[DFT-r2SCAN] c-boron arsenide, vanadium at the B position: dNN(V–B) at q = 0 = 2.14 Å, off-center displacement of V (charge state 0) = 1.95 Å, dNN(V–B) at q = -1 = 2.22 Å, off-center displacement of V (charge state -1) = 1.88 Å
[optB88-vdW//rev-vdW-DF2] bond scission in RuCl2(CO)3* to give RuCl2(CO)2* and CO* on Ru(0001) with a pre-existing CH3 adlayer of density 3.9 nm⁻², 1.02 nm² of surface per periodic cell (remark: the same calculation in rev-vdW-DF2 missed its lab check on clean surfaces' barriers): TS energy vs. gas-phase reactant = -4.18 eV, ΔEa,app (covered − clean), with gas-phase reference states = 0.36 eV
[ωB97M-V/SMD//B3LYP-D4] wet-etch step in which aqueous NH2O⁻ breaks the Si-Ge bond of the SiGe cluster model SiH2(OH)-GeH3, with 3 extra explicit water molecules and 1 M etchant, via an associative route (remark: this method missed its lab check): ΔGRC relative to isolated reactants (T = 25 °C) = -16.4 kJ mol⁻¹, ΔG at 25 °C from the separated reactants to the first transition state (Si–O bond formation with hydrogen transfer) = 14.2 kJ mol⁻¹, relative free energy ΔG of the adduct IM1 at 25 °C (separated reactants taken as zero) = -16.6 kJ mol⁻¹, ΔG_TS2 relative to the free reactants (Si-Ge breaking, T = 25 °C) = -12.3 kJ mol⁻¹, relative Gibbs energy ΔG of INT2 (bond cleaved, incoming group bound to the central atom, 25 °C, separated reactants as zero) = -31.8 kJ mol⁻¹, ΔG(separated reactants → H-transfer TS3) at 25 °C = -17.4 kJ mol⁻¹
[transition-state theory on r2SCAN+rVV10] amorphous SiC:H dielectric whose H atomic fraction is 42% (represented by Si40C44H60), reaction Si-C + CH3OH → Si-OCH3 + H-C of one molecule with one Si-C bond, site: one bond selected for low TS energy, length: 1.88 Å, attacked Si neighbours: 4 C, leaving C neighbours: 4 Si, angles to the bond at C: 85°, 119°, 137° (remark: not checked against measurements; the glass is a bond-switching model; other bonds change too; the attacked bond doesn't fully break; no tunnelling or back reaction): log₁₀ A (pre-exponential factor A in s⁻¹, with zero-point correction, 25 °C) = 14.9, decadic logarithm of the rate coefficient in s⁻¹ for a molecule in the site neighbouring the bond at 400 °C = 3.1, log10 per-bond rate (s⁻¹, equilibrated with 1 bar of gas, 400 °C) = -3.9, log₁₀ A (pre-exponential factor A in s⁻¹, with zero-point correction, 400 °C) = 13.4, decadic logarithm of the rate coefficient in s⁻¹ for a molecule in the site neighbouring the bond at 900 °C = 7.0, log10 per-bond rate (s⁻¹, equilibrated with 1 bar of gas, 900 °C) = -0.3